hybrid DFT (HSE06) gives Pd1 Rh2 Ru1 (R-3m) a mean density of states in a window of roughly ±0.2 eV centred on E_F of 0.742 states/eV per atom and an average band velocity magnitude at E_F of 6.727 10⁵ m/s. r2SCAN-L gives the point defect V(Nb)[0] in Co4 Nb1 Ni1 (F-43m) (24 atoms per supercell, pure elements as reference) (remark: doubtful: it includes the strain energy of another functional's geometry) a ΔE_f of 3.6 eV. vdW-DF predicts that the (11-20) surface of Cd5S4Se (R-3m) (3.8 Å film) has a calculated min. direct gap of 1.121 eV. DFT (PBEsol) gives the point defect Cd(Mg) in Al1 Mg1 Zn1 (P-62m) (x_Cd = 16.7%) a mean density of states in a window of roughly ±0.4 eV centred on E_F of 0.344 states/eV per atom.